First-principles data

When a substitutional platinum atom (PtC) in diamond (carbon) (N↑ − N↓ equivalent to 1 μB at q = +1 and 0 μB at q = 0) is calculated with hybrid DFT (HSE06) (remark: the spin is unsure; such energies were too low in their lab check), the vertical emission energy for radiative electron capture at charge state +1 is 2.54 eV, the vertical electron photoionization energy of the defect in charge state 0 is 3.21 eV, the Eem for hole capture at q = 0 (vertical, if radiative) is 2.09 eV and the vertical photoionisation energy for hole release from charge state +1 is 2.75 eV. We ran hybrid DFT (HSE06) on a defect pair of a chlorine dopant on a carbon site and a hydrogen interstitial (Cl(C)–H(i)) in 4H-silicon carbide [P63mc] (at the h site of C, total magnetic moment 1 μ_B for q = +1 and 0 μ_B for q = 0, metastable configuration for q = +1) (remark: such energies were too low in their lab check) and found that its vertical emission energy for radiative electron capture at charge state +1 is 0.29 eV, its vertical electron photoionization energy of the defect in charge state 0 is 1.07 eV, its Eem for hole capture at q = 0 (vertical, if radiative) is 2.07 eV and its vertical photoionisation energy for hole release from charge state +1 is 2.85 eV. When Ga on Al's site next to a vacancy of N in wurtzite AlN [P63mc] (net spin 0 μB at charge +3 and 1 μB at charge +2) is calculated with HISS (remark: such values missed their lab check), the vertical emission energy for radiative electron capture at charge state +3 is 4.04 eV, the vertical electron photoionization energy of the defect in charge state +2 is 6.47 eV, the Eem for hole capture at q = +2 (vertical, if radiative) is 0.14 eV and the vertical photoionisation energy for hole release from charge state +3 is 2.58 eV. We ran DD-r²SCAN on a defect pair of a substitutional germanium atom and a substitutional zinc atom (GeSi–ZnSi) in diamond cubic silicon (N↑ − N↓ equivalent to 2 μB at q = 0 and 1 μB at q = -1) (remark: the spin is unsure; such values missed their lab check) and found that its vertical emission energy for radiative electron capture at charge state 0 is 0.74 eV and its vertical photoionisation energy for hole release from charge state 0 is 0.41 eV. We ran DD-r²SCAN on a nickel dopant on a tin site (NiSn) in cassiterite (tin dioxide) (N↑ − N↓ equivalent to 3 μB at q = -1 and 2 μB at q = -2) (remark: the spin is unsure; such values missed their lab check) and found that its vertical emission energy for radiative electron capture at charge state -1 is 0.86 eV, its vertical electron photoionization energy of the defect in charge state -2 is 2.43 eV, its Eem for hole capture at q = -2 (vertical, if radiative) is 1.56 eV and its vertical photoionisation energy for hole release from charge state -1 is 3.13 eV. We ran hybrid DFT (HSE06) on a defect pair of an aluminum dopant on a hafnium site and an oxygen monovacancy (AlHf–VO) in monoclinic hafnium oxide (3-fold Hf-coordinated O site, mean distance 2.08 Å, total magnetic moment 1 μB for q = +2 and 0 μB for q = +1, metastable configuration for q = +1) (remark: such energies were too low in their lab check) and found that its vertical emission energy for radiative electron capture at charge state +2 is 3.48 eV. When Ga on Si's site next to Zr on Si's site in α-quartz SiO2 [P3221] (net spin 2 μB at charge +1 and 1 μB at charge 0, in a metastable form at charge 0) is calculated with DD-r²SCAN (remark: it has rearranged away from the named sites; the same atoms are lower as another defect; such values missed their lab check), the vertical emission energy for radiative electron capture at charge state +1 is 5.58 eV, the vertical electron photoionization energy of the defect in charge state 0 is 10.28 eV, the Eem for hole capture at q = 0 (vertical, if radiative) is 0.30 eV and the vertical photoionisation energy for hole release from charge state +1 is 5.00 eV. When N on O's site in monoclinic ZrO2 [P21/c] (on the O site with 3 Zr neighbours at a mean 2.09 Å, net spin 1 μB at charge +2 and 0 μB at charge +1, in a metastable form at charge +1) is calculated with DD-r²SCAN (remark: it has rearranged away from the named sites; one charge is never the lowest (negative U); such values missed their lab check), the vertical emission energy for radiative electron capture at charge state +2 is 2.09 eV and the vertical electron photoionization energy of the defect in charge state +1 is 5.18 eV. We ran DFT (r2SCAN) on a defect pair of a gallium dopant on a hafnium site and an oxygen monovacancy (GaHf–VO) in ordered Hf0.5Zr0.5O2 [Pc] (O position, neighbour shell 2 Hf + 1 Zr averaging 2.11 Å, spin moment 1 μB at q = -2, 0 μB at q = -3) (remark: it has rearranged away from the named sites; the host also self-traps holes; such energies were too low in their lab check) and found that its Eem for hole capture at q = -3 (vertical, if radiative) is 3.60 eV. We ran hybrid DFT (HSE06) on Zn on Ga's site next to a vacancy of Ga in wurtzite GaN [P63mc] (net spin 2 μB at charge 0 and 3 μB at charge -1, in a metastable form at charge 0) (remark: the same atoms are lower as another defect; may be a broken-symmetry spin state; the spin is unsure; such energies were too low in their lab check) and found that its vertical emission energy for radiative electron capture at charge state 0 is 1.73 eV, its vertical electron photoionization energy of the defect in charge state -1 is 2.67 eV, its Eem for hole capture at q = -1 (vertical, if radiative) is 0.54 eV and its vertical photoionisation energy for hole release from charge state 0 is 1.48 eV. We ran DD-r²SCAN on a defect pair of a carbon dopant on a silicon site and a hafnium dopant on a silicon site (CSi–HfSi) in β-silicon nitride [P63/m] (N↑ − N↓ equivalent to 1 μB at q = -1 and 0 μB at q = -2) (remark: it has rearranged away from the named sites; such values missed their lab check) and found that its vertical emission energy for radiative electron capture at charge state -1 is 0.56 eV, its vertical electron photoionization energy of the defect in charge state -2 is 5.63 eV, its Eem for hole capture at q = -2 (vertical, if radiative) is 1.32 eV and its vertical photoionisation energy for hole release from charge state -1 is 6.39 eV.